We ran r2SCAN + SOC on alpha-dimagnesium tricarbide and found that its spin splitting ΔEVB is 0.00 meV, its VB spin-splitting coefficient α is 0.00 eV Å, its CB spin splitting is 0.00 meV and its conduction band spin splitting parameter αc is 0.00 eV Å.

We ran r2SCAN + SOC on RbSrBr2Cl [No. 63] and found that its spin splitting ΔEVB is 0.00 meV, its VB spin-splitting coefficient α is 0.00 eV Å, its CB spin splitting is 0.00 meV and its conduction band spin splitting parameter αc is 0.00 eV Å.

When GeSiO4 [I-4] is calculated with r2SCAN + SOC, the spin splitting ΔEVB is 9 meV and the CB spin splitting is 0.00 meV.

When LiSbBr4 [No. 10] is calculated with r2SCAN + SOC, the spin splitting ΔEVB is 0.00 meV, the VB spin-splitting coefficient α is 0.00 eV Å, the CB spin splitting is 0.00 meV and the conduction band spin splitting parameter αc is 0.00 eV Å.

When Cs4SBrF [P21/m] is calculated with r2SCAN + SOC, the spin splitting ΔEVB is 0.00 meV, the VB spin-splitting coefficient α is 0.00 eV Å, the CB spin splitting is 0.00 meV and the conduction band spin splitting parameter αc is 0.00 eV Å.

We ran r2SCAN + SOC on Ni2In-type calcium dihydride [No. 194] and found that its spin splitting ΔEVB is 0.00 meV, its VB spin-splitting coefficient α is 0.00 eV Å, its CB spin splitting is 0.00 meV and its conduction band spin splitting parameter αc is 0.00 eV Å.

We ran r2SCAN + SOC on Tl2TeO2F4 [C2/m] and found that its spin splitting ΔEVB is 0.00 meV, its VB spin-splitting coefficient α is 0.00 eV Å, its CB spin splitting is 0.00 meV and its conduction band spin splitting parameter αc is 0.00 eV Å.

When Cs3Sr2CaCl9 [No. 164] is calculated with r2SCAN + SOC, the spin splitting ΔEVB is 0.00 meV, the VB spin-splitting coefficient α is 0.00 eV Å, the CB spin splitting is 0.00 meV and the conduction band spin splitting parameter αc is 0.00 eV Å.